First-principles data

1. monoclinic Ga4Ir2Sr3 (space group C2/m): DFT (r2SCAN) resistivity times mean free path along worst axis 60.7 ×10⁻¹⁶ Ω m²